Simulation summary

| crystal | space group | case | functional | remark | result |
|---|---|---|---|---|---|
| Ni$_6$BBi$_2$ | Fm$\bar{3}$m | uniaxial [110] strain of -1% | PBEsol | - | density of states within about 0.2 eV of the Fermi energy 0.885 states/eV per atom; strain energy per atom 0.181 meV per atom; σ$_{uniaxial}$ (tensile > 0) -0.572 GPa |
| Sc$_4$O | Cmce | [001]–[010] shear strain: +3.6% | r2SCAN | - | density of states within about 0.2 eV of the Fermi energy 1.565 states/eV per atom; strain energy per atom 2.759 meV per atom; shearing stress 1.331 GPa |
| Ti$_2$Se | P6$_3$/mmc | keeping the Hf$_2$Se lattice | optB88-vdW | - | density of states within about 0.2 eV of the Fermi energy 0.964 states/eV per atom |
| Ni$_3$In | P6$_3$/mmc | uniaxial strain ∥ [0001]: -2.4%, transverse dimensions constant | HSEsol | - | density of states within about 0.2 eV of the Fermi energy 0.378 states/eV per atom; degree of spin polarisation around E$_F$ -26.87 %; maximum site-projected spin moment 0.609 Bohr magnetons |
| A15 V3Au | Pm-3n | - | r2SCAN | - | density of states within about 0.2 eV of the Fermi energy 1.600 states/eV per atom; arithmetic mean of the Voigt and Reuss shear moduli 83.00 GPa; E$_{VRH}$ 219.7 GPa; stiffness matrix element C11 390.4 GPa; stiffness matrix element C12 116.1 GPa; stiffness matrix element C44 58.58 GPa |
| Y$_2$ZrIr$_3$ | P4/mmm | +2% isotropic strain within the (001) plane | BLYP | doubtful | density of states within about 0.2 eV of the Fermi energy 0.629 states/eV per atom |
| ScAuTe$_2$ | R$\bar{3}$m | keeping the ScInTe$_2$ lattice | vdW-DF | - | density of states within about 0.2 eV of the Fermi energy 0.299 states/eV per atom; mean Fermi velocity ⟨v$_F$⟩ 2.624 10⁵ m/s |
| Au$_2$AgIn$_2$Sn | R3m | -3.6% isotropic strain within the (0001) plane | r2SCAN+D3(BJ) | - | density of states within about 0.2 eV of the Fermi energy 0.316 states/eV per atom |
| TaPdTe$_4$ | Cm | - | rev-vdW-DF2 | - | density of states within about 0.2 eV of the Fermi energy 0.546 states/eV per atom |
| Sr2AuCuP2 | P-6m2 | - | LAK | - | density of states within about 0.2 eV of the Fermi energy 0.104 states/eV per atom |
| Gd2CuO4 | I4/mmm | - | r2SCAN-L | - | density of states within about 0.2 eV of the Fermi energy 0.102 states/eV per atom; degree of spin polarisation around E$_F$ 3.30 %; maximum site-projected spin moment 6.730 Bohr magnetons |
| Pd$_5$Ni$_2$Sb | I4/mmm | - | HSE06 | - | density of states within about 0.2 eV of the Fermi energy 0.333 states/eV per atom; degree of spin polarisation around E$_F$ -12.72 %; maximum site-projected spin moment 1.336 Bohr magnetons |